DFT results

Compound  Symmetry  Method  Adsorption energy of whole H2O in r2SCAN [eV]
CoYGe (101) surface  Pnma, no. 62  r2SCAN  -0.89